Computed values

r²SCAN+rVV10 predicts that B1 Ge2 Mn6 (P-62m) has a density of states within about 0.4 eV of the Fermi level of 0.481 states/eV per atom, a spin polarisation near the Fermi level of -35.80 % and a largest spin moment on one atom of 3.374 μB.
BEEF-vdW gives Al1 In2 N2 Sb1 (Cm) a volume of 19.6 Å³/atom.
PBEsol predicts that a neutral Ce-on-Fe antisite in CeFeSi (P4/nmm) (24-atom cell) has a density of states within about 0.4 eV of the Fermi level of 2.207 states/eV per atom.
r2SCAN gives the (11-20) surface of Ga5P2Sb3 (R3m) (8.3 Å film) a mean distance to the nearest neighbour of 2.462 Å, a distance between the film's outermost nuclei of 7.235 Å and a shortest distance between two atoms of 2.322 Å.
PBEsol predicts that Ni substituting for Au in Pd9Au2Ag (P4/mmm) (1 in 4) has a density of states within about 0.4 eV of the Fermi level of 1.287 states/eV per atom, a spin polarisation near the Fermi level of -12.40 % and a largest spin moment on one atom of 0.883 μB.
LDA gives neutral Al_{Au} (next to 4 Al, 6 Au, 3 Mg and 1 Sc) in Al2 Au4 Mg1 Sc1 (R-3m) (32-atom cell) a density of states within about 0.4 eV of the Fermi level of 0.380 states/eV per atom.
vdW-DF gives the (001) surface of HgP2 (P43212) (9.8 Å film) an ionization energy of 4.55 eV.
r²SCAN+D4 gives Cd1 S2 Se2 Zn3(010) (Cm) (7.9 Å film) an electron affinity of 3.68 eV.